{"formula": "Co3Au3Sn2", "sg": "P-4m2", "xc": "PBEsol", "remark": "doubtful", "theoretical density [g/cm³]": 13.78, "average nearest-neighbor distance [Å]": 2.678, "a-axis length [Å]": 4.090, "lattice constant c [Å]": 7.241, "mean bond length between the Au site and its 12 nearest neighbours [Å]": 2.806}
{"formula": "Cu2GaMnSe4", "sg": "I-42m, tetragonal", "xc": "PBEsol", "theoretical density [g/cm³]": 5.486, "average nearest-neighbor distance [Å]": 2.393, "a-axis length [Å]": 5.580, "lattice constant c [Å]": 11.04, "mean bond length between the Ga site and its 4 nearest neighbours [Å]": 2.442}
{"formula": "Ta4Ti5", "sg": "I4/mmm, tetragonal", "xc": "r²SCAN", "theoretical density [g/cm³]": 10.12, "average nearest-neighbor distance [Å]": 2.802, "a-axis length [Å]": 9.642, "lattice constant c [Å]": 3.398, "mean bond length between the Ti site and its 8 nearest neighbours [Å]": 2.855}
{"formula": "Y3Fe3Sn", "sg": "Cmcm", "xc": "PBEsol", "theoretical density [g/cm³]": 6.772, "average nearest-neighbor distance [Å]": 2.525, "a-axis length [Å]": 4.192, "unit-cell parameter b [Å]": 10.05, "lattice constant c [Å]": 12.87, "mean radius of the first coordination shell around the iron site [Å]": 2.103}
{"formula": "Sr2Ag2PtO2Se2", "sg": "I4/mmm", "xc": "r²SCAN", "theoretical density [g/cm³]": 7.458, "average nearest-neighbor distance [Å]": 2.518, "a-axis length [Å]": 4.083, "lattice constant c [Å]": 20.73, "mean bond length between the Pt site and its 4 nearest neighbours [Å]": 2.041}
{"formula": "Zr2Au4Ga3", "sg": "C2/m, monoclinic", "xc": "r²SCAN", "theoretical density [g/cm³]": 11.92, "average nearest-neighbor distance [Å]": 2.660, "a-axis length [Å]": 7.512, "unit-cell parameter b [Å]": 4.338, "lattice constant c [Å]": 10.39, "conventional unit-cell parameter β [deg]": 104.0}
{"formula": "La2N", "sg": "P63mc", "xc": "r²SCAN", "theoretical density [g/cm³]": 6.107, "average nearest-neighbor distance [Å]": 2.548, "a-axis length [Å]": 3.691, "lattice constant c [Å]": 13.45, "mean bond length between the La site and its 3 nearest neighbours [Å]": 2.550}
{"formula": "CdAlCl5", "sg": "Immm, orthorhombic", "xc": "HSE06", "theoretical density [g/cm³]": 3.007, "average nearest-neighbor distance [Å]": 2.341, "a-axis length [Å]": 4.612, "unit-cell parameter b [Å]": 7.850, "lattice constant c [Å]": 9.658, "mean radius of the first coordination shell around the chlorine site [Å]": 2.314}
{"formula": "CrFBr2", "sg": "Immm, orthorhombic", "xc": "rev-vdW-DF2", "theoretical density [g/cm³]": 4.458, "average nearest-neighbor distance [Å]": 2.216, "a-axis length [Å]": 3.579, "unit-cell parameter b [Å]": 3.868, "lattice constant c [Å]": 12.42, "mean bond length between the Br site and its 2 nearest neighbours [Å]": 2.499}
{"formula": "AlSbSe", "sg": "P21/m, monoclinic", "xc": "HSE06+D3", "theoretical density [g/cm³]": 4.202, "average nearest-neighbor distance [Å]": 2.511, "a-axis length [Å]": 6.410, "unit-cell parameter b [Å]": 3.897, "lattice constant c [Å]": 7.461, "conventional unit-cell parameter β [deg]": 105.1}
{"formula": "Sc2MnNi3", "sg": "Cmmm, orthorhombic", "xc": "PBEsol", "theoretical density [g/cm³]": 6.351, "average nearest-neighbor distance [Å]": 2.559, "a-axis length [Å]": 4.150, "unit-cell parameter b [Å]": 12.67, "lattice constant c [Å]": 3.191, "mean radius of the first coordination shell around the nickel site [Å]": 2.783}
{"formula": "ordered Sn0.25Ge0.75O", "sg": "R-3m, rhombohedral", "xc": "PBEsol", "theoretical density [g/cm³]": 5.719, "average nearest-neighbor distance [Å]": 2.131, "a-axis length [Å]": 2.963, "lattice constant c [Å]": 45.90, "mean bond length between the O site and its 6 nearest neighbours [Å]": 2.354}
{"formula": "TaNb2W4Cr", "sg": "R-3m, rhombohedral", "xc": "r²SCAN", "theoretical density [g/cm³]": 14.90, "average nearest-neighbor distance [Å]": 2.666, "a-axis length [Å]": 4.500, "lattice constant c [Å]": 21.99, "mean bond length between the Cr site and its 8 nearest neighbours [Å]": 2.720}
{"formula": "D03 Fe3Si", "case": "uniaxial strain ε = -2.4% along [001]", "xc": "PBEsol", "theoretical density [g/cm³]": 7.738, "average nearest-neighbor distance [Å]": 2.390, "shortest Fe nearest-neighbour distance [Å]": 2.390, "maximum first-shell Fe–neighbour separation r_max [Å]": 2.390, "mean transverse strain ε_trans [%]": 0.904, "lab value": "unstrained Fe3Si (D0_3, Fm-3m): density 7.182 g/cm³ (X-ray)"}
{"formula": "HfSiC2", "sg": "Pmm2", "xc": "r²SCAN", "theoretical density [g/cm³]": 7.713, "average nearest-neighbor distance [Å]": 1.834, "a-axis length [Å]": 2.652, "unit-cell parameter b [Å]": 3.077, "lattice constant c [Å]": 6.084, "mean bond length between the Hf site and its 2 nearest neighbours [Å]": 2.263}
{"formula": "YRhH6", "sg": "R-3m, rhombohedral", "xc": "r²SCAN", "theoretical density [g/cm³]": 5.008, "average nearest-neighbor distance [Å]": 1.731, "a-axis length [Å]": 4.421, "lattice constant c [Å]": 11.62, "mean bond length between the Rh site and its 6 nearest neighbours [Å]": 1.630}